Formula, Space group, Case, Theory, Remark, Result
Y4Al3Zn3, "Amm2, no. 38", -, PET-MAD-S 1.6 (machine-learned potential), -, bulk modulus B_0 60 GPa
PbAt2, "P6_3mc, no. 186", "two-dimensional (2D) nanosheet, 4 layers", r²SCAN+rVV10, -, cleavage energy 0.23 J/m2
Ca2RhPd3Ge4, P-4m2, -, DFT-r2SCAN, -, formation energy from the elements -0.73 eV per atom
thortveitite-type In2Ge2O7, C2/m, "Cr substituting for Ge, 1 in 8", evGW@r²SCAN, -, computed E_LUMO − E_HOMO 2.710 eV
copper germanium telluride (Cu2GeTe3), "Cc, no. 9", "lead-on-germanium substitution, 1 in 6", DFT-r2SCAN, -, substitution energy E_sub -0.01 eV
Zr4N, -, "thin (110)-oriented layer, about 11 Å thick, with Ti for the outermost Zr", DFT-PBEsol, -, average DOS within approximately ±0.2 eV of the Fermi level 1.029 states/eV per atom; spin polarization near E_F 15.41 %; max. atomic spin moment m_s 0.541 Bohr magnetons
YbPdPt4, "Cmmm, no. 65", -, LAK, doubtful: it includes the strain energy of another functional's geometry, formation energy from the elements -0.61 eV per atom
ZrIrNiAl, "F-43m, no. 216", -, PET-OMat-S (machine-learned potential), -, polycrystalline longitudinal sound velocity 4.652 km s⁻¹; polycrystalline transverse sound velocity 1.683 km s⁻¹; Debye temperature from elastic constants 229.0 K
Ta16V2N9, "C2/m, no. 12", close pair, DFT-r2SCAN, -, minimum V–V separation 2.936 Å
Zn3S2Te, Imm2, "neutral Zn vacancy (next to 3 S and 1 Te), 30-atom cell", DFT-HSE06, doubtful, total spin moment m_s of the cell 0.500 Bohr magnetons; max. atomic spin moment m_s 0.124 Bohr magnetons
CaF2-type cobalt disilicide, -, "molybdenum-on-cobalt substitution, 1 in 8", DFT-r2SCAN, -, average distance from the dopant site to its 8 nearest neighbors 2.519 Å; relative variation of the volume per atom 2.983 %
Mg5Zn, "P4/mmm, no. 123", "(110) facet, 8.9 Å film", DFT-r2SCAN, -, mean NN distance 2.947 Å; film thickness measured between the outermost atomic centers 7.021 Å; minimum interatomic distance 2.764 Å
D019 MoIr3, -, "indium-on-molybdenum substitution, 1 in 6", TM, -, average DOS within approximately ±0.4 eV of the Fermi level 0.523 states/eV per atom
IrCu3Al6, -, "(11-20) film, about 8 Å thick", DFT-r2SCAN, -, average DOS within approximately ±0.2 eV of the Fermi level 0.256 states/eV per atom
La14InSn, "P4/mmm, no. 123", "neutral lanthanum-site vacancy (site 1 of 5), 32-atom cell", DFT-r2SCAN, -, average nearest-neighbor outward relaxation at the defect site -0.012 Å; max. displacement of host atoms 0.194 Å
1T-zirconium ditelluride, "P-3m1, no. 164", "lead-on-zirconium substitution, 1 in 9", HISS, -, average DOS within approximately ±0.4 eV of the Fermi level 0.267 states/eV per atom
MgRh2Ni, "I-4m2, no. 119", "(100) facet, 5.6 Å film", DFT-r2SCAN, -, surface energy σ 2.00 J/m2
NbMoN, P4/nmm, "(100) surface, 7.7 Å film", HISS, doubtful: it includes the strain energy of another functional's geometry, surface energy σ 3.63 J/m2
RbLiBr2, Immm, "(100) surface, 4.3 Å film", DFT-PBEsol, -, E_vac − E_VBM 6.17 eV
cadmium cyanamide (CdCN2), "R-3m, no. 166", "scandium-on-cadmium substitution, 1 in 13", DFT-r2SCAN, doubtful, substitution energy E_sub -3.22 eV
MgNi3, "P6_3/mmc, no. 194", "(10-10) facet, 8.9 Å film", v2-sregTM, -, average DOS within approximately ±0.2 eV of the Fermi level 0.797 states/eV per atom; spin polarization near E_F -56.16 %; max. atomic spin moment m_s 0.561 Bohr magnetons
Nb4O5, "P4_2/nmc, no. 137", -, PBEsol+DMFT, -, long-time d-shell moment in the paramagnet (maximum over sites) 0.072 Bohr magnetons; instantaneous d-shell moment (maximum over sites) 1.577 Bohr magnetons
InAl5N5P, Cm, -, N12, -, computed E_LUMO − E_HOMO 0.074 eV
thorium nitride chloride (ThNCl), "P4/nmm, no. 129", -, PET-MAD-S 1.6 (machine-learned potential), -, volume per atom 19.5 Å^3/atom
CsCl-type cesium hydride, -, "(110) facet, 10.5 Å film", vdW-DF-C09, -, surface energy σ 0.34 J/m2
Ti4Zr2C5, R-3m, "neutral Ti vacancy (site 1 of 2), 33-atom cell, from the pure elements", PET-OMat-S (machine-learned potential), -, formation energy 4.04 eV
Ru2PO5, I41/amd, -, DFT-r2SCAN, -, volume per atom 11.4 Å^3/atom
RbSnSe2S, "P-1, no. 2", "tellurium-on-sulfur substitution, 10% Te", DFT-HSE06, -, computed widest DOS gap near the Fermi level E_F 2.097 eV; computed E_LUMO − E_HOMO 2.097 eV
fluorite-type PtSn2, Fm-3m, "Ru substituting for Pt, 1 in 8", HISS, doubtful, average DOS within approximately ±0.4 eV of the Fermi level 0.193 states/eV per atom
K2MnH6, Fm-3m, -, DFT-PBEsol, -, G_H 8.84 GPa; E_VRH 22.35 GPa; elastic constant C11 27.56 GPa; elastic constant C12 9.90 GPa; elastic constant C44 8.85 GPa; max. atomic spin moment m_s 2.485 Bohr magnetons
NiAs-type titanium monoselenide, -, "molybdenum-on-titanium substitution, 1 in 18", DFT-r2SCAN, -, cell parameter a 3.428 Å; unit cell dimension c 6.729 Å; average distance from the dopant site to its 6 nearest neighbors 2.616 Å; relative variation of the volume per atom -0.190 %
rhombohedral bismuth selenide, -, -, rVV10, -, computed E_LUMO − E_HOMO 0.137 eV